| Compound | Space group | System | Functional | Remark | Result |
|---|---|---|---|---|---|
| WSi2 | I4/mmm | randomly placed Ge atoms on Si sites, 12.2 per 100 lattice sites, or 18% of the Si sites | DFT (PBEsol) | - | density 10.4 g/cm³; ΔV/V0 vs. the defect-free crystal with equal site count (uncertainty ≥ 0.5 percentage points) 2.2 % |
| hexagonal GaN | - | Ga-site Ca, net magnetization 1 μB (q = 0), 0 μB (q = -1) | HSE06 hybrid DFT | - | generalized coordinate change ΔQ, charge states 0/-1 1.91 amu^½ Å; largest atomic displacement between the 0 and -1 charge states 0.14 angstrom |
| an O vacancy with added NH near the interface of amorphous Al2O3 on amorphous InGaZnO4 | - | 1.5 Å into the amorphous InGaZnO4 from interface 1 | TASK | one site in one model; the glass itself may hold the carrier; the passivant doesn't stay bonded at the defect; includes a wider rearrangement of the stack; the same calculation in HSE06 missed its lab check | defect level (+4/+2) above EV of a-InGaZnO4 0.57 eV |
| Zn substituting for one Al atom in the top layer of Al/Sc-terminated Al3Sc(111) | - | - | r²SCAN+rVV10 on rescaled rev-vdW-DF2 geometries | the same calculation in rev-vdW-DF2 missed its lab check on pure metals | substitutional energy of Zn at the Al site (μ_Zn and μ_Al from the pure solids) 0.37 eV; segregation energy ΔE_seg referenced to a like site 4.9 Å beneath the surface (negative values favour this site) 0.20 eV |
| gaseous Ni(CO)2(PF3) | - | name: dicarbonyl(trifluorophosphine)nickel | B2GP-PLYP-D3(BJ)//ωB97X-D3(BJ) | not checked against measurements; the double hybrid and the other functionals disagree | first vertical ionization energy 10.05 eV; adiabatic ionization potential 9.49 eV |
| gas-phase dissociation NEtMe → CH3CH2NCH2 + H | - | parent molecule: ethylmethylaminyl radical | PBE0-D3(BJ)//ωB97X-D3(BJ) | not checked against measurements | BDE at 0 K 1.58 eV |
| Si2N2O | Cmc2_1 | Si vacancy defect, net magnetization 1 μB (q = -3), 0 μB (q = -4) | DD-r²SCAN | an unsure charge correction | generalized coordinate change ΔQ, charge states -3/-4 1.59 amu^½ Å; largest atomic displacement between the -3 and -4 charge states 0.20 angstrom |
| the aqueous reaction H2O2 + Si(OH)3(SiH2OH) → H2O + Si(OH)3(OSiH2OH) | - | undissociated molecules at 1 mol/L in pure water, no explicit solvent | ωB97M-V/C-PCM//B3LYP-D4 | checked against only a few measurements | reaction Gibbs energy ΔrG at 25 °C -584.8 kJ mol⁻¹ |
| gas-phase dissociative electron attachment e⁻ + Ti(NHMe)(OMe)3 → Ti(OMe)3 + NHMe⁻ | - | - | ωB97M-V//ωB97X-D3(BJ) | not checked against measurements | thermodynamic threshold energy at 0 K 2.64 eV |
| a-Al2O3 slab with 7.2 surface OH per nm² | - | isopropoxodimethylaluminium adsorbed on a full inhibitor layer of aniline (bound by aniline + OH* → C6H6N* + H2O; 4.5 per nm²), less one molecule per cell,, A = 1.11 nm² per cell | transition-state theory on HSE06-D3(BJ)//r²SCAN+rVV10 | not checked against measurements; one patch of a glass that a learned potential made; the slab has a lower form; with estimated vibrations | log10 of the molecular desorption rate constant in s⁻¹ at 150 °C 11.3 |
| reaction AlH(Cp)* → AlH* + (Cp)* on Al-terminated Al3Ti(110) | - | - | rev-vdW-DF2 | this method puts whole depositions too far uphill | reaction energy relative to isolated adsorbed species, without coadsorbate interactions 0.40 eV |
| diamond cubic Si | Fd-3m | substitutional N impurity, neutral, off-center N, 1 unpaired electron, defect concentration 1×10²⁰ cm⁻³, 300 K, RTA | r²SCAN + T-matrix and Boltzmann transport | this method missed its lab check; leaves out scattering by the defect's spin or reorientation | phonon frequency at 50% cumulative lattice thermal conductivity 1.7 THz; phonon mean free path at 50% cumulative thermal conductivity 1500 nm |